Computed values

Compound, Space group, Theory, Remark, Result
Sr2Sc2O5, C2/m, SevenNet-0 (machine-learned potential), -, Voigt–Reuss–Hill shear modulus 41.41 GPa; modulus of elasticity (Hill average) 105.3 GPa; Poisson's ratio (Hill) 0.271; polycrystalline P-wave velocity 5.614 km/s; transverse wave speed cT in a polycrystalline solid 3.146 km/s; θD from the mean sound velocity 420.7 K
Si2TeS3, C2, PET-OMAD-S (machine-learned potential), -, Voigt–Reuss–Hill shear modulus 15.31 GPa; modulus of elasticity (Hill average) 37.74 GPa; highest Gamma-point phonon wavenumber of the calculated cell 514.5 cm⁻¹; Poisson's ratio (Hill) 0.233; polycrystalline P-wave velocity 3.756 km/s; transverse wave speed cT in a polycrystalline solid 2.217 km/s
Sc2InAl3N6, P-3m1, PET-OMAD-S (machine-learned potential), -, Voigt–Reuss–Hill shear modulus 141.6 GPa; modulus of elasticity (Hill average) 348.8 GPa; second-order elastic constant C11 433.3 GPa; second-order elastic constant C12 137.2 GPa; second-order elastic constant C13 83.96 GPa; second-order elastic constant C33 472.8 GPa
MgSc3Pd2, P4/mmm, PET-MAD-S 1.6 (machine-learned potential), -, Voigt–Reuss–Hill shear modulus 27.85 GPa; modulus of elasticity (Hill average) 73.24 GPa; second-order elastic constant C11 115.1 GPa; second-order elastic constant C12 54.44 GPa; second-order elastic constant C13 57.14 GPa; second-order elastic constant C33 62.86 GPa
HfNbC, Pmn2_1, PET-OMat-S (machine-learned potential), doubtful: the cell is unstable against strain in DFT, Voigt–Reuss–Hill shear modulus 115.0 GPa; modulus of elasticity (Hill average) 291.5 GPa; Poisson's ratio (Hill) 0.268; polycrystalline P-wave velocity 5.959 km/s; transverse wave speed cT in a polycrystalline solid 3.357 km/s; θD from the mean sound velocity 447.1 K
Al5P3Sb2, R3m, GGA-PBEsol, -, Voigt–Reuss–Hill shear modulus 36.73 GPa; modulus of elasticity (Hill average) 93.68 GPa; second-order elastic constant C11 124.5 GPa; second-order elastic constant C12 43.37 GPa; second-order elastic constant C13 37.75 GPa; second-order elastic constant C33 139.2 GPa
Li2TlAsS4, I-42m, PET-MAD-S 1.6 (machine-learned potential), -, Voigt–Reuss–Hill shear modulus 13.89 GPa; modulus of elasticity (Hill average) 36.25 GPa; second-order elastic constant C11 56.18 GPa; second-order elastic constant C12 29.82 GPa; second-order elastic constant C13 20.12 GPa; second-order elastic constant C33 36.84 GPa
V3FeO6, R3, PET-OMat-S (machine-learned potential), -, Voigt–Reuss–Hill shear modulus 33.25 GPa; modulus of elasticity (Hill average) 93.73 GPa; mixing energy relative to Fe2O3 and V2O3 in the R-3c structure 7.968 meV/atom; Poisson's ratio (Hill) 0.409; polycrystalline P-wave velocity 6.757 km/s; transverse wave speed cT in a polycrystalline solid 2.647 km/s
HfNb2Mn3, P4/mmm, PET-OMat-S (machine-learned potential), -, Voigt–Reuss–Hill shear modulus 75.38 GPa; modulus of elasticity (Hill average) 199.2 GPa; second-order elastic constant C11 349.9 GPa; second-order elastic constant C12 105.3 GPa; second-order elastic constant C13 103.6 GPa; second-order elastic constant C33 349.3 GPa
B2NP, P-4m2, GGA-PBEsol, -, Voigt–Reuss–Hill shear modulus 214.8 GPa; modulus of elasticity (Hill average) 492.4 GPa; second-order elastic constant C11 517.1 GPa; second-order elastic constant C12 39.20 GPa; second-order elastic constant C13 118.7 GPa
GaBNAs, P-6m2, rev-vdW-DF2, -, Voigt–Reuss–Hill shear modulus 40.43 GPa; modulus of elasticity (Hill average) 101.2 GPa; second-order elastic constant C11 370.1 GPa; second-order elastic constant C12 127.5 GPa; second-order elastic constant C13 2.18 GPa
TiCuSiP, P4/nmm, PET-OMAD-S (machine-learned potential), -, Voigt–Reuss–Hill shear modulus 82.42 GPa; modulus of elasticity (Hill average) 206.2 GPa; second-order elastic constant C11 254.3 GPa; second-order elastic constant C12 114.4 GPa; second-order elastic constant C13 83.16 GPa; second-order elastic constant C33 191.2 GPa
MgLu3O, Pmmm, SevenNet-l3i5 (machine-learned potential), doubtful: it relaxed to a cell whose proportions differ from the given one's by over 8%, Voigt–Reuss–Hill shear modulus 33.96 GPa; modulus of elasticity (Hill average) 89.65 GPa; Poisson's ratio (Hill) 0.320; polycrystalline P-wave velocity 3.742 km/s; transverse wave speed cT in a polycrystalline solid 1.924 km/s; θD from the mean sound velocity 234.5 K
In5N4As, Imm2, PET-OMat-S (machine-learned potential), -, Voigt–Reuss–Hill shear modulus 41.13 GPa; modulus of elasticity (Hill average) 108.1 GPa; Poisson's ratio (Hill) 0.314; empirically predicted hardness HV 6.211 GPa; polycrystalline P-wave velocity 4.850 km/s; transverse wave speed cT in a polycrystalline solid 2.525 km/s
ZrSi, Fm-3m, PET-OMAD-S (machine-learned potential), -, Voigt–Reuss–Hill shear modulus 41.15 GPa; modulus of elasticity (Hill average) 110.5 GPa; energy relative to the Cmcm phase 286.6 meV/atom; Poisson's ratio (Hill) 0.343; polycrystalline P-wave velocity 5.751 km/s; transverse wave speed cT in a polycrystalline solid 2.809 km/s
Nb4Al3, P6/mmm, PET-MAD-S 1.6 (machine-learned potential), -, Voigt–Reuss–Hill shear modulus 104.9 GPa; modulus of elasticity (Hill average) 255.1 GPa; second-order elastic constant C11 278.5 GPa; second-order elastic constant C12 92.42 GPa; second-order elastic constant C13 67.54 GPa; second-order elastic constant C33 337.0 GPa